First-principles data

Q: What does r²SCAN give for monoclinic Cs2In2As2O (C2/m)?
A: The hole effective mass mh* harmonically averaged over directions is 0.718 m₀.

Task: estimate the DFT-LDA result for the (10-10) surface of Mg4NiAu2 (R-3m) (3.9 Å film) (remark: doubtful: it includes the strain energy of another functional's geometry).
Answer: surface energy σ 1.20 J m-2

Task: estimate the HSE result for Y2FeGa6 (Fm-3m).
Answer: net magnetic moment μ 0.26 μ_B/atom

Q: What does r2SCAN+SOC give for a (110)-oriented surface of cubic MgAuIn (F-43m) (film thickness 11.4 Å)?
A: The surface energy σ is 0.89 J m-2.

Q: What does GGA-PBEsol give for the neutral iron vacancy (V(Fe)) in tetragonal Cr2FeRhN (P4/mmm) (30 atoms per supercell, pure elements as reference) (remark: doubtful)?
A: The ΔEf is 1.28 eV.

Task: estimate the HISS result for a (100) slab of Mg2TaN3 (film thickness ca. 10 Å, Miller–Bravais indices {11-20} in the hexagonal parent, Zn substitution at the outermost Mg positions).
Answer: electron affinity χ 2.91 eV

Q: What does PBEsol+DMFT give for a neutral niobium-on-tantalum antisite defect (Nb(Ta)) (site 1 of 2) in hexagonal Ta2NbV3N6 (P-6) (36-atom host supercell)?
A: The largest long-lived d-shell local moment in the paramagnetic state is 0.111 μ_B and the largest instantaneous d-shell magnetic moment is 1.731 μ_B.

Q: What does MACE-MPA-0 (machine-learned potential) give for the neutral selenium vacancy (V(Se)) in trigonal Cr2S3Se (P3m1) (24 atoms per supercell, pure elements as reference) (remark: doubtful: it includes the strain energy of another functional's geometry)?
A: The ΔEf is 0.52 eV.

Task: estimate the SCAN+rVV10 result for zircon-type lutetium vanadate.
Answer: median optical excitation energy 7.283 eV

Task: estimate the GGA-PBEsol result for orthorhombic MgSc6Cu5 (Cmmm).
Answer: cell volume per atom 17.3 Å³/atom

Q: What does HSE give for a neutral phosphorus interstitial (P(i)) in triclinic Al7P4As3 (P1) (28-atom host supercell)?
A: The computed largest gap near EF is 0.579 eV, the computed energy gap between occupied and unoccupied states is 0.579 eV, the total spin moment per cell is 1 μ_B and the largest atomic spin magnetic moment is 0.163 μ_B.

Task: estimate the r²SCAN result for a (010) slab of Pd5Ag (roughly 12 Å in thickness, outermost Pd sites occupied by Pt).
Answer: WF 5.84 eV

Q: What does WC give for Li2NiIn (F-43m)?
A: The DOS within ~0.2 eV of EF is 0.467 states/eV per atom and the ⟨vF⟩ is 6.762 10⁵ m/s.

Q: What does DFT-LDA give for the neutral tin vacancy (V(Sn)) (next to 4 Si) in trigonal Sn2Si9C (P3m1) (36-atom host supercell)?
A: The DOS within ~0.4 eV of EF is 0.160 states/eV per atom.

Q: What does r2SCAN+SOC give for a neutral tantalum-on-titanium antisite defect (Ta(Ti)) in orthorhombic TiTaB3 (Cmcm) (50-atom host supercell)?
A: The DOS within ~0.4 eV of EF is 0.189 states/eV per atom.

Task: estimate the GGA-PBEsol result for monoclinic CsKSr2STe2 (Cm).
Answer: S-wave velocity of the polycrystalline material 1.241 km s⁻¹ and ΘD (elastic) 122.9 K

Task: estimate the SevenNet-0 (machine-learned potential) result for orthorhombic Ca4MgTe5 (Immm).
Answer: compression modulus 40 GPa

Q: What does GGA-PBEsol give for a neutral Y interstitial in Y8CoIn3 (P63mc) (24-atom cell, from the pure elements)?
A: The ΔEf is 3.17 eV.

Q: What does MVS give for the (100) surface of BaFe2Se4 (I4/m) (7.7 Å film)?
A: The computed Eg is 0.00 eV.

Q: What does HSE12s give for a nanosheet of trigonal Mg2Al2Se5 (P-3m1) (1L)?
A: The computed Eg is 2.39 eV.

Q: What does GGA-PBEsol give for the neutral silicon vacancy (V(Si)) in tetragonal GdMnSi (P4/nmm) (24-atom host supercell)?
A: The mean outward displacement of first-shell atoms from the defect site is -0.028 Å and the largest displacement of a host atom is 0.070 Å.

Q: What does HSE give for a (100)-oriented surface of tetragonal CaFePN (P4/nmm) (film thickness 7.3 Å) (remark: doubtful: it includes the strain energy of another functional's geometry)?
A: The surface energy σ is 1.14 J m-2.

Task: estimate the r²SCAN result for Au8Cu (I4/mmm).
Answer: lattice parameter a 8.747 Å and lattice parameter c 3.985 Å

Task: estimate the HSE result for a (010)-oriented surface of monoclinic Ag2HgSnS3Te (Cm) (film thickness 8.2 Å).
Answer: mean nearest-neighbour (NN) spacing 2.448 Å, vertical distance between the film's topmost and bottommost nuclei 8.240 Å and minimum nearest-neighbour distance 2.337 Å